{"compound": "Co2AgAl", "space_group": "P-6m2", "system": "(11-20) surface, 5.3 Å thick film", "method": "HISS", "calculated bandgap energy [eV]": 0.00}
{"compound": "Pt3S2Se2Te2", "space_group": "P3m1", "method": "LDA", "density of states within about 0.4 eV of the Fermi energy [states/eV per atom]": 0.338}